Simulation summary

Crystal; Case; Method; Remark; Result
bare W(110) slab; "reaction Ru(EtCp)2 → C14H17Ru* + H* (by C-H scission; Ru(EtCp)2 = bis(ethylcyclopentadienyl)ruthenium) at a full inhibitor layer of butanethiol (bound by BuSH → C4H9S* + ½ H2; 6.1 per nm²), 1.48 nm² periodic slab model"; r2SCAN+rVV10; "not checked against measurements; from a constrained structure, not a true saddle"; "transition-state energy (relative to the separated reactants) 5.48 eV; activation barrier (from the adsorbed state) 5.93 eV; shift of the transition-state energy by the inhibitor (inhibited less uninhibited surface, each at its best site) 9.50 eV"
bare Ru(0001) slab; "bis(cyclopentadienyl)cobalt adsorbed on a full inhibitor layer of bis(dimethylamino)dimethylsilane (bound by SiMe2(NMe2)2 → SiC6H17N2* + ½ H2; 1.9 per nm²), surface cell area 1.57 nm², p = 10 Pa"; transition-state theory on rev-vdW-DF2//r2SCAN+rVV10; "not checked against measurements; with estimated vibrations"; log10 of the equilibrium fractional coverage by the intact molecule, ignoring reactions (250 °C) -7.2
bare Cu(111) slab; "reaction Ru(tmm)(CO)3 → Ru(tmm)(CO)2* + CO* (Ru(tmm)(CO)3 = tricarbonyl(trimethylenemethane)ruthenium) at a full inhibitor layer of aniline (bound by aniline → C6H6N* + ½ H2; 5.4 per nm²), less one molecule per cell,, surface cell area 1.48 nm², p = 10 Pa"; transition-state theory on rev-vdW-DF2//r2SCAN+rVV10; "not checked against measurements; a surface atom is drawn up, over an unknown barrier; from a constrained structure, not a true saddle; the final products' energy is unknown; with estimated vibrations"; "log10 of the net rate per site in s⁻¹, ignoring competing reactions (150 °C) -34.2; log10 of the net rate per site in s⁻¹, ignoring competing reactions (250 °C) -27.9; log10 of the net rate per site in s⁻¹, ignoring competing reactions (350 °C) -23.6"
a-HfO2 (6.7 OH/nm²); "reaction O-H* + HfCpCl3 → O-Hf(C5H5)Cl2* + HCl (HfCpCl3 = trichloro(cyclopentadienyl)hafnium) at a full inhibitor layer of butanethiol (bound by BuSH + OH* → C4H9S* + H2O; 3.3 per nm²), surface cell area 1.19 nm², p = 10 Pa"; transition-state theory on r2SCAN+rVV10; "not checked against measurements; from a constrained structure, not a true saddle; one patch of a glass that a learned potential made; with estimated vibrations"; "Arrhenius activation energy of the reaction from the adsorbed state (250 °C) 1.07 eV; log10 of the prefactor of the reaction from the adsorbed state in s⁻¹ (250 °C) 12.2; log10 of the rate constant of the reaction from the adsorbed state in s⁻¹ (250 °C) 1.9; log10 of the reaction probability per collision (250 °C) -4.1"
amorphous MoO3 with 4.1 OH per nm² (a model of molybdenum's native oxide), carrying the product of MoOCl4 → MoOCl3* + Cl*; reaction MoOCl3* + H2 → MoHOCl2* + HCl, 1.46 nm² cell; rev-vdW-DF2//r2SCAN+rVV10; "not checked against measurements; one patch of a glass that a learned potential made; the precursor's own reaction is doubtful"; "reaction energy (from the separated reactants to the adsorbed products) 1.03 eV; reaction energy (from the separated reactants to the separated products) 0.91 eV"
bare Pt(111) slab; "reaction C2H3O2* → CH3* + CO2 at a full inhibitor layer of acetic acid (bound by AcOH → C2H3O2* + ½ H2; 7.2 per nm²), 1.67 nm² periodic slab model"; transition-state theory on r2SCAN+rVV10; "this method missed its lab check on layers' densities and losses; a higher saddle may lie on the way"; "Arrhenius activation energy of the forward reaction (250 °C) 2.46 eV; log10 of the prefactor of the forward reaction in s⁻¹ (250 °C) 13.4; log10 of the rate constant of the forward reaction in s⁻¹ (250 °C) -10.2; log10 of the reverse rate constant in s⁻¹ (250 °C) -9.2"
amorphous SiO2 with 4.1 OH per nm²; "reaction CoCp(CO)2 → Co(C5H5)(CO)* + CO (CoCp(CO)2 = dicarbonyl(cyclopentadienyl)cobalt) at a full inhibitor layer of acetic acid (bound by AcOH + OH* → C2H3O2* + H2O; 3.4 per nm²), 1.45 nm² cell"; HSE06-D3(BJ)//r2SCAN+rVV10; "not checked against measurements; from a constrained structure, not a true saddle; one patch of a glass that a learned potential made; the slab has a lower form"; "transition-state energy (relative to the separated reactants) 1.53 eV; activation barrier (from the adsorbed state) 2.19 eV; shift of the transition-state energy by the inhibitor (inhibited less uninhibited surface, each at its best site) 0.43 eV"
amorphous WO3 with 4.1 OH per nm² (a model of tungsten's native oxide), carrying the product of O-H* + Ru(EtCp)(dmpd) → O-Ru(EtCp)* + Hdmpd; H2 adsorbed, 1.46 nm² cell, gas at 10 Pa; transition-state theory on HSE06-D3(BJ)//r2SCAN+rVV10; "not checked against measurements; one patch of a glass that a learned potential made; the precursor's own reaction is doubtful"; log10 of the equilibrium fractional coverage by the intact molecule, ignoring reactions (250 °C) -6.5